Crystal & Symmetry & System & Theory & Remark & Result \\
\hline
NiGe & P213 & +2% uniaxial strain along [111] & TPSS & doubtful: the average over energy may be far from the value at the Fermi level itself, and can even change the other way & DOS within ~0.2 eV of E$_F$ 0.415 states/eV per atom \\
Co$_5$Pd$_4$Ni & #156 & - & OFR2 & - & DOS within ~0.2 eV of E$_F$ 0.949 states/eV per atom; electron spin polarization in an energy window around E$_F$ -67.89 %; largest local spin magnetic moment μ$_{spin}$ 1.977 Bohr magnetons \\
MnPd5P & P4/mmm & on the lattice of MnNi5P & PBEsol & - & DOS within ~0.2 eV of E$_F$ 0.230 states/eV per atom; electron spin polarization in an energy window around E$_F$ 64.85 %; largest local spin magnetic moment μ$_{spin}$ 3.485 Bohr magnetons; MAE per atom (> 0 for easy axis) -0.026 meV/atom; K$_{MCA}$ (> 0 for an easy axis) -0.371 MJ/m³; μ$_{orb}$ of the most magnetic element 0.005 Bohr magnetons \\
1T-TaTe$_2$ & #164 & - & PBEsol & - & DOS within ~0.2 eV of E$_F$ 0.612 states/eV per atom; ⟨v$_F$⟩ 4.995 10⁵ m/s \\
SrCuO$_2$ & #63 & -3.6% strain along the [001] axis, no transverse cell relaxation & PBEsol & - & DOS within ~0.2 eV of E$_F$ 0.170 states/eV per atom; total energy per atom referenced to zero strain 15.11 meV/atom; uniaxial stress σ (positive in tension) -9.695 GPa \\
Ag & #223 & - & PBEsol & - & DOS within ~0.2 eV of E$_F$ 0.282 states/eV per atom \\
Cr$_3$BP & #63 & lattice fixed to that of Cr$_3$CP & r2SCAN & - & DOS within ~0.2 eV of E$_F$ 1.001 states/eV per atom \\
Ni$_5$GaP & #123 & - & OFR2 & - & DOS within ~0.2 eV of E$_F$ 0.177 states/eV per atom \\